Simulation summary

* zinc tin nitride [P-4m2, #115], temperature: 300, grain: 20: Boltzmann equation in PET-MAD, on a structure that the potential relaxed and DFT didn't mean lattice thermal conductivity at 300 K by the Boltzmann equation in a learned potential 62.27 W/(m K), lattice thermal conductivity in its best direction at 300 K by the Boltzmann equation in a learned potential 66.19 W/(m K), lattice thermal conductivity in its worst direction at 300 K by the Boltzmann equation in a learned potential 54.44 W/(m K), ratio of the best direction's lattice thermal conductivity to the worst's at 300 K by the Boltzmann equation in a learned potential 1.22, mean lattice thermal conductivity with one isotope of each element at 300 K by the Boltzmann equation in a learned potential 74.21 W/(m K), mean width of the phonons, as a share of their frequency, at 300 K by the Boltzmann equation in a learned potential 0.40 %
* AgVTeO6 [Pna21], temperature: 300: Boltzmann equation in PET-MAD, on a structure that the potential relaxed and DFT didn't mean lattice thermal conductivity at 300 K by the Boltzmann equation in a learned potential 2.40 W/(m K), lattice thermal conductivity in its best direction at 300 K by the Boltzmann equation in a learned potential 3.23 W/(m K), lattice thermal conductivity in its worst direction at 300 K by the Boltzmann equation in a learned potential 1.92 W/(m K), ratio of the best direction's lattice thermal conductivity to the worst's at 300 K by the Boltzmann equation in a learned potential 1.69, mean lattice thermal conductivity with one isotope of each element at 300 K by the Boltzmann equation in a learned potential 2.40 W/(m K), mean width of the phonons, as a share of their frequency, at 300 K by the Boltzmann equation in a learned potential 3.69 %
* Li₂CuTaSe₄ [P-42m, #111], temperature: 300: Boltzmann equation in PET-MAD, on a structure that the potential relaxed and DFT didn't mean lattice thermal conductivity at 300 K by the Boltzmann equation in a learned potential 3.83 W/(m K), lattice thermal conductivity in its best direction at 300 K by the Boltzmann equation in a learned potential 7.27 W/(m K), lattice thermal conductivity in its worst direction at 300 K by the Boltzmann equation in a learned potential 2.11 W/(m K), ratio of the best direction's lattice thermal conductivity to the worst's at 300 K by the Boltzmann equation in a learned potential 3.44, mean lattice thermal conductivity with one isotope of each element at 300 K by the Boltzmann equation in a learned potential 3.90 W/(m K), mean width of the phonons, as a share of their frequency, at 300 K by the Boltzmann equation in a learned potential 2.58 %
* V₄O₉ [C222₁, #20], temperature: 300: Boltzmann equation in PET-OMat, on a structure that the potential relaxed and DFT didn't mean lattice thermal conductivity at 300 K by the Boltzmann equation in a learned potential 1.69 W/(m K), lattice thermal conductivity in its best direction at 300 K by the Boltzmann equation in a learned potential 2.07 W/(m K), lattice thermal conductivity in its worst direction at 300 K by the Boltzmann equation in a learned potential 1.24 W/(m K), ratio of the best direction's lattice thermal conductivity to the worst's at 300 K by the Boltzmann equation in a learned potential 1.67, mean lattice thermal conductivity with one isotope of each element at 300 K by the Boltzmann equation in a learned potential 1.70 W/(m K), mean width of the phonons, as a share of their frequency, at 300 K by the Boltzmann equation in a learned potential 2.61 %
* BaSrAlTaO₆ [F-43m, #216], temperature: 300: Boltzmann equation in PET-MAD, on a structure that the potential relaxed and DFT didn't mean lattice thermal conductivity at 300 K by the Boltzmann equation in a learned potential 7.85 W/(m K), lattice thermal conductivity in its best direction at 300 K by the Boltzmann equation in a learned potential 7.85 W/(m K), lattice thermal conductivity in its worst direction at 300 K by the Boltzmann equation in a learned potential 7.85 W/(m K), ratio of the best direction's lattice thermal conductivity to the worst's at 300 K by the Boltzmann equation in a learned potential 1.00, mean lattice thermal conductivity with one isotope of each element at 300 K by the Boltzmann equation in a learned potential 7.88 W/(m K), mean width of the phonons, as a share of their frequency, at 300 K by the Boltzmann equation in a learned potential 1.56 %
* alpha-GeTe [R3m], temperature: 300: Boltzmann equation in PET-MAD, on a structure that the potential relaxed and DFT didn't mean lattice thermal conductivity at 300 K by the Boltzmann equation in a learned potential 4.20 W/(m K), lattice thermal conductivity in its best direction at 300 K by the Boltzmann equation in a learned potential 4.96 W/(m K), lattice thermal conductivity in its worst direction at 300 K by the Boltzmann equation in a learned potential 2.69 W/(m K), ratio of the best direction's lattice thermal conductivity to the worst's at 300 K by the Boltzmann equation in a learned potential 1.84, mean lattice thermal conductivity with one isotope of each element at 300 K by the Boltzmann equation in a learned potential 4.33 W/(m K), mean width of the phonons, as a share of their frequency, at 300 K by the Boltzmann equation in a learned potential 1.40 % [experiment: thermal conductivity = 2.04 W/(m K) (lattice part)]
* ordered Sn₀.₅Ge₀.₅O₂ [Cmmm, #65], temperature: 300, grain: 20: Boltzmann equation in PET-MAD, on a structure that the potential relaxed and DFT didn't mean lattice thermal conductivity at 300 K by the Boltzmann equation in a learned potential 31.99 W/(m K), lattice thermal conductivity in its best direction at 300 K by the Boltzmann equation in a learned potential 37.06 W/(m K), lattice thermal conductivity in its worst direction at 300 K by the Boltzmann equation in a learned potential 23.34 W/(m K), ratio of the best direction's lattice thermal conductivity to the worst's at 300 K by the Boltzmann equation in a learned potential 1.59, mean lattice thermal conductivity with one isotope of each element at 300 K by the Boltzmann equation in a learned potential 33.33 W/(m K), mean width of the phonons, as a share of their frequency, at 300 K by the Boltzmann equation in a learned potential 1.07 %
* LiZnAs [F-43m], temperature: 300: Boltzmann equation in PET-MAD, on a structure that the potential relaxed and DFT didn't mean lattice thermal conductivity at 300 K by the Boltzmann equation in a learned potential 6.55 W/(m K), lattice thermal conductivity in its best direction at 300 K by the Boltzmann equation in a learned potential 6.55 W/(m K), lattice thermal conductivity in its worst direction at 300 K by the Boltzmann equation in a learned potential 6.55 W/(m K), ratio of the best direction's lattice thermal conductivity to the worst's at 300 K by the Boltzmann equation in a learned potential 1.00, mean lattice thermal conductivity with one isotope of each element at 300 K by the Boltzmann equation in a learned potential 6.74 W/(m K), mean width of the phonons, as a share of their frequency, at 300 K by the Boltzmann equation in a learned potential 1.38 %
* lutetium titanate [P2₁, #4], temperature: 300: Boltzmann equation in PET-MAD, on a structure that the potential relaxed and DFT didn't mean lattice thermal conductivity at 300 K by the Boltzmann equation in a learned potential 2.78 W/(m K), mean lattice thermal conductivity with one isotope of each element at 300 K by the Boltzmann equation in a learned potential 2.78 W/(m K), mean width of the phonons, as a share of their frequency, at 300 K by the Boltzmann equation in a learned potential 2.29 %, share of the lattice thermal conductivity that is tunnelling between modes at 300 K by the Boltzmann equation in a learned potential 24.48 %, share of the heat-carrying phonons' scattering that is by four-phonon collisions at 300 K by the Boltzmann equation in a learned potential 4.2 %, free path beyond which half of the heat is carried at 300 K by the Boltzmann equation in a learned potential 32.5 nm
* HgBe₄Te₅ [R3m, #160], temperature: 300: Boltzmann equation in PET-MAD, on a structure that the potential relaxed and DFT didn't mean lattice thermal conductivity at 300 K by the Boltzmann equation in a learned potential 5.53 W/(m K), lattice thermal conductivity in its best direction at 300 K by the Boltzmann equation in a learned potential 7.53 W/(m K), lattice thermal conductivity in its worst direction at 300 K by the Boltzmann equation in a learned potential 1.52 W/(m K), ratio of the best direction's lattice thermal conductivity to the worst's at 300 K by the Boltzmann equation in a learned potential 4.95, mean lattice thermal conductivity with one isotope of each element at 300 K by the Boltzmann equation in a learned potential 5.96 W/(m K), mean width of the phonons, as a share of their frequency, at 300 K by the Boltzmann equation in a learned potential 1.75 %
* CaMgBeSb₂ [P3m1, #156], temperature: 300, grain: 50: Boltzmann equation in PET-MAD, on a structure that the potential relaxed and DFT didn't mean lattice thermal conductivity at 300 K by the Boltzmann equation in a learned potential 3.21 W/(m K), lattice thermal conductivity in its best direction at 300 K by the Boltzmann equation in a learned potential 3.35 W/(m K), lattice thermal conductivity in its worst direction at 300 K by the Boltzmann equation in a learned potential 2.94 W/(m K), ratio of the best direction's lattice thermal conductivity to the worst's at 300 K by the Boltzmann equation in a learned potential 1.14, mean lattice thermal conductivity with one isotope of each element at 300 K by the Boltzmann equation in a learned potential 3.24 W/(m K), mean width of the phonons, as a share of their frequency, at 300 K by the Boltzmann equation in a learned potential 3.21 %
* Ba₃BN₃ [P6₃/m, #176], temperature: 300: Boltzmann equation in PET-MAD, on a structure that the potential relaxed and DFT didn't mean lattice thermal conductivity at 300 K by the Boltzmann equation in a learned potential 1.07 W/(m K), lattice thermal conductivity in its best direction at 300 K by the Boltzmann equation in a learned potential 1.48 W/(m K), lattice thermal conductivity in its worst direction at 300 K by the Boltzmann equation in a learned potential 0.87 W/(m K), ratio of the best direction's lattice thermal conductivity to the worst's at 300 K by the Boltzmann equation in a learned potential 1.70, mean lattice thermal conductivity with one isotope of each element at 300 K by the Boltzmann equation in a learned potential 1.08 W/(m K), mean width of the phonons, as a share of their frequency, at 300 K by the Boltzmann equation in a learned potential 7.19 %
* LaAl₄Ac₃O₁₂ [R-3m, #166], temperature: 300, grain: 20: Boltzmann equation in PET-MAD, on a structure that the potential relaxed and DFT didn't mean lattice thermal conductivity at 300 K by the Boltzmann equation in a learned potential 10.71 W/(m K), lattice thermal conductivity in its best direction at 300 K by the Boltzmann equation in a learned potential 11.15 W/(m K), lattice thermal conductivity in its worst direction at 300 K by the Boltzmann equation in a learned potential 9.82 W/(m K), ratio of the best direction's lattice thermal conductivity to the worst's at 300 K by the Boltzmann equation in a learned potential 1.14, mean lattice thermal conductivity with one isotope of each element at 300 K by the Boltzmann equation in a learned potential 10.88 W/(m K), mean width of the phonons, as a share of their frequency, at 300 K by the Boltzmann equation in a learned potential 1.70 %
* nickel dichromate [P2₁/c, #14], temperature: 300: Boltzmann equation in PET-OMat, on a structure that the potential relaxed and DFT didn't mean lattice thermal conductivity at 300 K by the Boltzmann equation in a learned potential 1.14 W/(m K), lattice thermal conductivity in its best direction at 300 K by the Boltzmann equation in a learned potential 1.34 W/(m K), lattice thermal conductivity in its worst direction at 300 K by the Boltzmann equation in a learned potential 1.03 W/(m K), ratio of the best direction's lattice thermal conductivity to the worst's at 300 K by the Boltzmann equation in a learned potential 1.30, mean lattice thermal conductivity with one isotope of each element at 300 K by the Boltzmann equation in a learned potential 1.15 W/(m K), mean width of the phonons, as a share of their frequency, at 300 K by the Boltzmann equation in a learned potential 5.01 %
* Ho₆Nb₄O₁₅ [P1, #1], temperature: 300: Boltzmann equation in PET-OMat, on a structure that the potential relaxed and DFT didn't mean lattice thermal conductivity at 300 K by the Boltzmann equation in a learned potential 6.85 W/(m K), lattice thermal conductivity in its best direction at 300 K by the Boltzmann equation in a learned potential 9.72 W/(m K), lattice thermal conductivity in its worst direction at 300 K by the Boltzmann equation in a learned potential 2.37 W/(m K), ratio of the best direction's lattice thermal conductivity to the worst's at 300 K by the Boltzmann equation in a learned potential 4.11, mean lattice thermal conductivity with one isotope of each element at 300 K by the Boltzmann equation in a learned potential 6.86 W/(m K), mean width of the phonons, as a share of their frequency, at 300 K by the Boltzmann equation in a learned potential 1.55 %
* Pt₂TiO₆ [P4₂/mnm, #136], temperature: 300, grain: 50: Boltzmann equation in PET-MAD, on a structure that the potential relaxed and DFT didn't mean lattice thermal conductivity at 300 K by the Boltzmann equation in a learned potential 29.47 W/(m K), lattice thermal conductivity in its best direction at 300 K by the Boltzmann equation in a learned potential 34.06 W/(m K), lattice thermal conductivity in its worst direction at 300 K by the Boltzmann equation in a learned potential 27.18 W/(m K), ratio of the best direction's lattice thermal conductivity to the worst's at 300 K by the Boltzmann equation in a learned potential 1.25, mean lattice thermal conductivity with one isotope of each element at 300 K by the Boltzmann equation in a learned potential 29.74 W/(m K), mean width of the phonons, as a share of their frequency, at 300 K by the Boltzmann equation in a learned potential 0.77 %
* ordered Cs₂.₅Rb₀.₅InBiAs [C2/m, #12], temperature: 300: Boltzmann equation in PET-MAD, on a structure that the potential relaxed and DFT didn't mean lattice thermal conductivity at 300 K by the Boltzmann equation in a learned potential 0.24 W/(m K), lattice thermal conductivity in its best direction at 300 K by the Boltzmann equation in a learned potential 0.33 W/(m K), lattice thermal conductivity in its worst direction at 300 K by the Boltzmann equation in a learned potential 0.16 W/(m K), ratio of the best direction's lattice thermal conductivity to the worst's at 300 K by the Boltzmann equation in a learned potential 2.10, mean lattice thermal conductivity with one isotope of each element at 300 K by the Boltzmann equation in a learned potential 0.24 W/(m K), mean width of the phonons, as a share of their frequency, at 300 K by the Boltzmann equation in a learned potential 5.28 %
* Mg3N2 [Ia-3], temperature: 300: Boltzmann equation in PET-MAD, on a structure that the potential relaxed and DFT didn't mean lattice thermal conductivity at 300 K by the Boltzmann equation in a learned potential 14.12 W/(m K), lattice thermal conductivity in its best direction at 300 K by the Boltzmann equation in a learned potential 14.12 W/(m K), lattice thermal conductivity in its worst direction at 300 K by the Boltzmann equation in a learned potential 14.12 W/(m K), ratio of the best direction's lattice thermal conductivity to the worst's at 300 K by the Boltzmann equation in a learned potential 1.00, mean lattice thermal conductivity with one isotope of each element at 300 K by the Boltzmann equation in a learned potential 14.43 W/(m K), mean width of the phonons, as a share of their frequency, at 300 K by the Boltzmann equation in a learned potential 1.15 %
* CuPd3O4 [Pnnm], temperature: 300: Boltzmann equation in PET-MAD, on a structure that the potential relaxed and DFT didn't mean lattice thermal conductivity at 300 K by the Boltzmann equation in a learned potential 35.03 W/(m K), lattice thermal conductivity in its best direction at 300 K by the Boltzmann equation in a learned potential 38.69 W/(m K), lattice thermal conductivity in its worst direction at 300 K by the Boltzmann equation in a learned potential 32.10 W/(m K), ratio of the best direction's lattice thermal conductivity to the worst's at 300 K by the Boltzmann equation in a learned potential 1.21, mean lattice thermal conductivity with one isotope of each element at 300 K by the Boltzmann equation in a learned potential 37.19 W/(m K), mean width of the phonons, as a share of their frequency, at 300 K by the Boltzmann equation in a learned potential 0.70 %
* BTGS [P321, #150], temperature: 300: Boltzmann equation in PET-MAD, on a structure that the potential relaxed and DFT didn't mean lattice thermal conductivity at 300 K by the Boltzmann equation in a learned potential 2.54 W/(m K), lattice thermal conductivity in its best direction at 300 K by the Boltzmann equation in a learned potential 3.37 W/(m K), lattice thermal conductivity in its worst direction at 300 K by the Boltzmann equation in a learned potential 2.13 W/(m K), ratio of the best direction's lattice thermal conductivity to the worst's at 300 K by the Boltzmann equation in a learned potential 1.58, mean lattice thermal conductivity with one isotope of each element at 300 K by the Boltzmann equation in a learned potential 2.55 W/(m K), mean width of the phonons, as a share of their frequency, at 300 K by the Boltzmann equation in a learned potential 2.63 %
* CdGe8Se2 [P-3m1], temperature: 300: Boltzmann equation in PET-MAD, on a structure that the potential relaxed and DFT didn't (remark: without scattering by electrons) mean lattice thermal conductivity at 300 K by the Boltzmann equation in a learned potential 6.28 W/(m K), lattice thermal conductivity in its best direction at 300 K by the Boltzmann equation in a learned potential 7.52 W/(m K), lattice thermal conductivity in its worst direction at 300 K by the Boltzmann equation in a learned potential 3.80 W/(m K), ratio of the best direction's lattice thermal conductivity to the worst's at 300 K by the Boltzmann equation in a learned potential 1.98, mean lattice thermal conductivity with one isotope of each element at 300 K by the Boltzmann equation in a learned potential 6.64 W/(m K), lattice thermal conductivity along a at 300 K by the Boltzmann equation in a learned potential 7.52 W/(m K)
* cadmium ferrite [Fd-3m, #227], temperature: 300, grain: 50: Boltzmann equation in PET-OMat, on a structure that the potential relaxed and DFT didn't mean lattice thermal conductivity at 300 K by the Boltzmann equation in a learned potential 9.47 W/(m K), lattice thermal conductivity in its best direction at 300 K by the Boltzmann equation in a learned potential 9.47 W/(m K), lattice thermal conductivity in its worst direction at 300 K by the Boltzmann equation in a learned potential 9.47 W/(m K), ratio of the best direction's lattice thermal conductivity to the worst's at 300 K by the Boltzmann equation in a learned potential 1.00, mean lattice thermal conductivity with one isotope of each element at 300 K by the Boltzmann equation in a learned potential 9.57 W/(m K), mean width of the phonons, as a share of their frequency, at 300 K by the Boltzmann equation in a learned potential 2.29 %
* KAl₃SnP₄ [P3m1, #156], temperature: 300: Boltzmann equation in PET-MAD, on a structure that the potential relaxed and DFT didn't mean lattice thermal conductivity at 300 K by the Boltzmann equation in a learned potential 10.02 W/(m K), lattice thermal conductivity in its best direction at 300 K by the Boltzmann equation in a learned potential 13.88 W/(m K), lattice thermal conductivity in its worst direction at 300 K by the Boltzmann equation in a learned potential 2.28 W/(m K), ratio of the best direction's lattice thermal conductivity to the worst's at 300 K by the Boltzmann equation in a learned potential 6.08, mean lattice thermal conductivity with one isotope of each element at 300 K by the Boltzmann equation in a learned potential 10.23 W/(m K), mean width of the phonons, as a share of their frequency, at 300 K by the Boltzmann equation in a learned potential 0.66 %
* ruthenium tetraphosphide [P2₁2₁2₁, #19], temperature: 300: Boltzmann equation in PET-MAD, on a structure that the potential relaxed and DFT didn't mean lattice thermal conductivity at 300 K by the Boltzmann equation in a learned potential 15.88 W/(m K), mean lattice thermal conductivity with one isotope of each element at 300 K by the Boltzmann equation in a learned potential 16.36 W/(m K), mean width of the phonons, as a share of their frequency, at 300 K by the Boltzmann equation in a learned potential 0.52 %, share of the lattice thermal conductivity that is tunnelling between modes at 300 K by the Boltzmann equation in a learned potential 3.78 %, share of the heat-carrying phonons' scattering that is by four-phonon collisions at 300 K by the Boltzmann equation in a learned potential 3.2 %, free path beyond which half of the heat is carried at 300 K by the Boltzmann equation in a learned potential 95.2 nm